formula & symmetry & system & functional & remark & integrated spin magnetization in the atom's Voronoi volume [electrons] \\
\hline
m-HfO2 & - & nearest-neighbor La_{Hf}–Sc_{Hf} pair, charge -1, spin 1/2, about C1 symmetry, nucleus: Sc with 7 O at 2.03 to 2.63 Å, part of the defect, 2.04 Å from the atom with the most spin & DD-PBE0 on HSE06 geometries & this charge is never the stable one & -0.011 \\
3C-SiC & F-43m & B on C's site next to B on C's site, 3C polytype, charge +1, spin 1/2, about Cs symmetry, nucleus: Si with 3 C at 1.86 to 1.90 Å and 1 B at 2.14 Å, 2.14 Å from the atom with the most spin, mean of 2 alike & PBEsol on HSE06 geometries & probably depends on the cell's size & 0.017 \\